| Formula | Case | Theory | Result |
|---|---|---|---|
| bimolecular gas-phase exchange AlH(CH₃)₂ + GeH₄ → AlH₂(CH₃) + GeH₃CH₃ | - | ωB97X-D3(BJ) | r(Al–C) of the reacting bond in the first reactant 1.95 Å; Mayer bond order in reactant 1 of the Al–C bond involved in the reaction 1.06; Al partial charge in the first reactant (Hirshfeld scheme) 0.55 e; separation between the Ge and H atoms of the second reactant's reacting bond 1.53 Å; second-reactant Mayer bond order for the Ge–H bond that undergoes reaction 0.96; q_Hirshfeld(Ge) in reactant 2 0.24 e |
| AlH₂(CH₃) + SiH₄ → AlH₃ + SiH₃CH₃ TS (ligand exchange, gas phase) | singlet path | ωB97X-D3(BJ) | interatomic distance R(Al-C) of the cleaving bond 2.08 Å; Mayer bond order of the scissile aluminum–carbon bond 0.62; interatomic distance R(Si-H) of the cleaving bond 1.69 Å; Mayer bond order of the scissile silicon–hydrogen bond 0.44; forming Al–H bond length 1.66 Å; Mayer's bond order for the nascent aluminum-hydrogen bond 0.46 |
| reactant-side complex in the gas-phase protolytic ligand exchange Al(CH₃)₂Cl + (CH₃)₃CNH₂ → Al((CH₃)₃CNH)(CH₃)Cl + CH₄ | singlet | ωB97X-D3(BJ) | Al–C distance (bond broken in the reaction) 1.96 Å; Mayer bond order (MBO) of the Al–C bond cleaved during the reaction 1.07; H–N distance (bond broken in the reaction) 1.02 Å; Mayer bond order (MBO) of the H–N bond cleaved during the reaction 0.94; Al–N distance (bond formed in the reaction) 2.05 Å; Mayer bond index of the Al-N bond that the reaction creates 0.53 |